DFT results

C solute at the Σ7(21-30)[0001] STGB in hcp Ru, one solute atom per 0.61 nm² by DFT-PBEsol (remark: the same calculation in r2SCAN missed its lab check) → segregation energy from an interstitial site in bulk Ru (negative if bound) (most stable site) -1.30 eV